crystal  space group  system  measured  functional  remark  result
RbKZnO2  I4mm  -  -  PBEsol  without LO-TO splitting  highest Γ-point phonon frequency 756 cm^-1
TlMgInCl6  P312  -  -  r²SCAN  -  lattice constant a 6.544 angstrom; cell length c 7.114 angstrom; crystallographic density D_x 3.501 g/cc; average nearest-neighbor distance ⟨d_NN⟩ 2.594 angstrom
Heusler MnCo2Ge  -  pressure: 7.5 GPa  MnCo2Ge (Fm-3m) at ambient pressure: ordered moment = 3.61 μB (for Mn, spin moment, neutron scattering)  PBEsol  -  N(E) within ~0.2 eV of E_F 0.306 states/eV per atom; Fermi velocity averaged over the Fermi surface 5.216 10⁵ m/s; spin polarization around the Fermi energy 97.09 %; maximum spin magnetic moment on a single atom 2.948 μ_B
Cu2Al2Te3Se  C2  -  -  PBEsol  -  electron band mass 0.12 m_e